DFT results

Crystal	Space group	System	Functional	Remark	Result
Cs3KH3Br	Pmmm	-	PBEsol	doubtful: the cell and its end members may not have kept one structure	energy of mixing ΔE_mix (reference states: Cs4H3Br and K4H3Br, both in space group Pmmm) 21.39 meV/atom
Ga3AlAsSb3	P3m1, no. 156	-	HSE06	-	single-crystal elastic constant C33 128.8 GPa; single-crystal elastic constant C44 29.20 GPa; Poisson's ratio (Voigt–Reuss–Hill average) 0.243; empirically estimated Vickers hardness 5.333 GPa; longitudinal acoustic velocity (polycrystalline average) 4.520 km s⁻¹; polycrystalline transverse sound velocity 2.632 km s⁻¹
Ti4CO	P2/m, no. 10	-	MS0	-	enthalpy of formation -1.31 eV per atom
AuSn	P-6m2	on the lattice of AuAl	PET-OMat-S (machine-learned potential)	-	lowest zone-centre optic mode frequency (negative when imaginary) 150.2 cm-1
HfSnS4	P3m1, no. 156	+0.75% biaxial strain in the (0001) plane	r2SCAN+D3(BJ)	-	calculated minimum direct band gap 2.144 eV
HfZrTiS6	Cm, no. 8	-	DD-r2SCANH	-	calculated band gap Eg 1.30 eV
In5GaAs2Sb4	P3m1, no. 156	-	SG4	without LO-TO splitting	highest Γ-point phonon frequency 238 cm-1
SrYNO	P4/mmm, no. 123	-	HSE06	-	volume 15.8 Å3/atom
ordered AlAs0.2Sb0.8	R3m, no. 160	-	PBEsol	-	single-crystal elastic constant C13 30.75 GPa; single-crystal elastic constant C33 109.2 GPa; single-crystal elastic constant C44 26.80 GPa; Poisson's ratio (Voigt–Reuss–Hill average) 0.272; empirically estimated Vickers hardness 4.574 GPa; longitudinal acoustic velocity (polycrystalline average) 4.825 km s⁻¹
OsN2 (osmium dinitride)	Pnnm, no. 58	-	HSE06	-	volume 8.9 Å3/atom
HfRhPtZn	I-4m2	-	SOGGA11	-	near-Fermi-level density of states (DOS, window half-width ≈ 0.2 eV) 0.283 states/eV per atom; ⟨vF⟩ 7.376 10⁵ m/s; polarization-averaged intraband plasma energy 5.163 eV; ħω_p,ab 2.883 eV; ħω_p,c 7.959 eV; direction-averaged ρλ 14.38 10⁻¹⁶ Ω m²
VRhGa	I4mm	-	r2SCAN+rVV10	-	calculated band gap Eg 0.00 eV
HfPd2Ag	P4/mmm, no. 123	-	r2SCAN	-	lowest zone-centre optic mode frequency (negative when imaginary) 39.45 cm-1
AgCu	Pm-3m	-	r2SCAN	-	near-Fermi-level density of states (DOS, window half-width ≈ 0.2 eV) 0.278 states/eV per atom; ⟨vF⟩ 13.07 10⁵ m/s
In3BN2SbP	Cm, no. 8	-	PET-OMAD-S (machine-learned potential)	-	Hill-averaged shear modulus GH 38.55 GPa; E_Hill 100.7 GPa; Poisson's ratio (Voigt–Reuss–Hill average) 0.306; longitudinal acoustic velocity (polycrystalline average) 4.785 km s⁻¹; polycrystalline transverse sound velocity 2.530 km s⁻¹; Debye temperature (elastic) 318.5 K
Cu2SiSe3	Imm2, no. 44	at 2 GPa	HSE06	-	volume 20.5 Å3/atom
Be3Hg2ZnSe6	P3m1	-	SevenNet-l3i5+D3(BJ) (machine-learned potential)	-	enthalpy of formation -0.45 eV per atom
TaNbWRu	P4mm	-	SevenNet-0 (machine-learned potential)	-	bulk modulus B0 204 GPa
Ba2ZnTe2F2	P-4m2, no. 115	+3.38% shear strain between [001] and [100]	HSE06	-	calculated band gap Eg 2.40 eV
Al5NPAs3	Cm, no. 8	-	r2SCAN	-	average electron effective mass 0.45 m_0
HfZr2S2Se4	P3m1, no. 156	+1.5% biaxial strain in the (0001) plane, other dimensions held	rVV10	-	strain energy per atom 4.817 meV/atom; direction-averaged in-plane stress σip (positive for tension) 1.999 GPa
Mg2NiPd	Fm-3m, no. 225	-	HSE06	-	near-Fermi-level density of states (DOS, window half-width ≈ 0.2 eV) 0.403 states/eV per atom; ⟨vF⟩ 8.442 10⁵ m/s
Al3BN2P2	Cm, no. 8	-	r2SCAN	-	calculated band gap Eg 0.70 eV
RuBiSe	P2_1/c, no. 14	-	optB88-vdW	doubtful: it includes the strain energy of another functional's geometry	enthalpy of formation -0.17 eV per atom